Calculated properties

| formula | space group | system | functional | remark | result | observed |
|---|---|---|---|---|---|---|
| B2 caesium chloride | - | - | r2SCAN+rVV10 | - | calculated E$_{g}$^dir 5.81 eV | band gap = 8.3 eV (CsCl type, mostly low-temperature values) |
| rhombohedral ThPI | R$\bar{3}$m, rhombohedral | - | r2SCAN | - | bulk modulus 18 GPa | - |
| orthorhombic V$_{3}$Zr$_{2}$YN$_{3}$ | Pmm2, orthorhombic | hydrogen at an interstitial site (H$_{i}$) | r2SCAN | - | binding energy of a single interstitial H atom 0.93 eV; effective volume of one added hydrogen atom -0.3 Å^3; total magnetic moment of the cell with one extra H atom relative to the pristine cell 0.19 Bohr magnetons | - |
| rhombohedral GaSmO$_{3}$ | R$\bar{3}$c, rhombohedral | - | r2SCAN | 4f moments left out | magnetic moment 0.00 μB per atom | - |
| orthorhombic Sc$_{4}$GeS$_{3}$ | Pnnm, orthorhombic | - | r2SCAN | - | magnetic moment 0.00 μB per atom | - |
| (001) monoclinic Zn$_{3}$Hg$_{3}$Se$_{4}$S$_{2}$ surface | C2, monoclinic | - | r2SCAN+rVV10 | - | E$_{surf}$ 0.27 J m⁻² | - |
| (10$\bar{1}$4) trigonal Os$_{2}$WNb$_{5}$ surface | P3$_{1}$21, trigonal | - | r2SCAN | - | vacuum work function 4.02 eV | - |
| rhombohedral WZr$_{15}$O$_{9}$N$_{16}$ | R3, rhombohedral | - | PBEsol | - | enthalpy of formation -2.17 eV atom⁻¹ | - |
| (100) monoclinic Au$_{3}$Cu$_{6}$Ge surface | P2$_{1}$/m, monoclinic | - | r2SCAN | - | E$_{surf}$ 1.10 J m⁻² | - |
| (01$\bar{1}$8) rhombohedral Bi$_{3}$Y$_{4}$S surface | R$\bar{3}$m, rhombohedral | - | r2SCAN | on (01−18), next to Y | r²SCAN barrier height E$_{b}$ for dissociative chemisorption of gaseous H$_{2}$ 0.77 eV; E$_{a}$(H$_{2}$* dissociation, r2SCAN) 0.97 eV; H$_{2}$ dissociation TS energy (r2SCAN) 0.77 eV; E$_{ads}$(dissociated H$_{2}$, adjacent fragments, r2SCAN) 0.17 eV | - |
| hexagonal Dy$_{2}$NaRbO$_{4}$ | P6$_{3}$mc, hexagonal | - | r2SCAN | - | ρ 6.65 g/cc; formation energy with respect to competing phases 36 meV per atom | - |
| monoclinic TaAcO$_{4}$ | P2$_{1}$/c, monoclinic | - | HSE06 | - | enthalpy of formation -3.35 eV atom⁻¹ | - |
| rhombohedral CuNa$_{3}$Se$_{2}$ | R$\bar{3}$c, rhombohedral | - | r2SCAN | - | magnetic moment 0.00 μB per atom | - |
| monoclinic HfLuLaCaO$_{6}$ | Pc, monoclinic | - | r2SCAN | - | shear modulus G 83 GPa; Young's modulus E 213 GPa | - |
| (11$\bar{2}$0) trigonal YLa$_{7}$O$_{12}$ surface | P3m1, trigonal | - | r2SCAN | - | E$_{surf}$ 1.15 J m⁻² | - |
| hexagonal Ca$_{3}$SrSe$_{4}$ | P6$_{3}$mc, hexagonal | - | HSE06 | - | calculated E$_{g}$^dir 3.84 eV; calculated band gap including spin-orbit coupling 2.83 eV | - |
| (312) orthorhombic ZnCu$_{2}$LaSr$_{2}$Si$_{3}$ surface | Cmcm, orthorhombic | - | LDA | - | vacuum work function 3.63 eV | - |
| (01$\bar{1}$) triclinic V$_{3}$KTe$_{3}$ surface | P$\bar{1}$, triclinic | - | r2SCAN+rVV10 | - | E$_{surf}$ 0.32 J m⁻² | - |
| orthorhombic W$_{2}$HfB$_{4}$ | Immm, orthorhombic | - | r2SCAN | - | enthalpy of formation -0.63 eV atom⁻¹ | - |
| MgBeI4 | I222 | - | r2SCAN+rVV10 | - | enthalpy of formation -0.88 eV atom⁻¹ | - |
| (11$\bar{2}$0) hexagonal Al$_{3}$Ag$_{2}$Ba surface | P6/mmm, hexagonal | - | r2SCAN | - | E$_{surf}$ 0.80 J m⁻² | - |
| monoclinic HfTh$_{2}$Sc$_{15}$Ca$_{6}$O$_{32}$ | Pm, monoclinic | neutral oxygen vacancy (V$_{O}$) | r2SCAN | - | vacancy-induced change in total magnetic moment 1.45 Bohr magnetons | - |
| monoclinic Cr$_{7}$Rb$_{3}$O$_{12}$ | C2/m, monoclinic | - | HSE06 | - | calculated E$_{g}$^dir 3.83 eV | - |
| cubic holmium digermanate (Ho$_{2}$Ge$_{2}$O$_{7}$) | Fd$\bar{3}$m, cubic | (211) facet | r2SCAN | - | E$_{surf}$ 2.16 J m⁻² | - |
| monoclinic In$_{8}$CdMg$_{3}$S$_{16}$ | P2/m, monoclinic | - | r2SCAN+rVV10 | - | magnetic moment 0.00 μB per atom | - |
| (210) tetragonal AlIr$_{5}$Mg$_{2}$B$_{2}$ surface | P4/mbm, tetragonal | - | r2SCAN | - | E$_{surf}$ 2.28 J m⁻² | - |
| (100) orthorhombic CdMg$_{2}$S$_{3}$ surface | Cmc2$_{1}$, orthorhombic | differently terminated | r2SCAN+rVV10 | - | E$_{surf}$ 0.73 J m⁻² | - |
| Ba2LuSi2O2S4F3 | P4/mmm | - | PBEsol, at the ground state's structure | - | estimated E$_{C}$ − E_5d(Ce³⁺) 1.06 eV | - |
| cubic Y2O3 | Ia-3 | - | r2SCAN | - | STH binding energy 0.51 eV; energy of the self-trapped hole level above the valence band maximum 1.51 eV | - |
| SrAl3Ge | P4/mmm | - | r2SCAN | - | ρ 3.67 g/cc; formation energy with respect to competing phases 80 meV per atom; atomisation energy per atom 3.59 eV atom⁻¹; DOS at E$_{F}$ 0.32 per eV per atom | - |
| trigonal Bi$_{2}$Rh | P31m, trigonal | - | PBEsol | - | shear modulus G 23 GPa; Young's modulus E 61 GPa | - |
| LiZn2InTe4 | P2221 | - | HSE06 | - | calculated E$_{g}$^dir 1.89 eV | - |